compound & space group & functional & remark & mixing enthalpy with respect to P213 MoSnO$_4$ and P213 MoPbO$_4$ [meV atom⁻¹] \\
\hline
PbSn$_3$Mo$_4$O$_{16}$ & R3, rhombohedral & LDA & doubtful: it includes the strain energy of another functional's geometry & -0.761 \\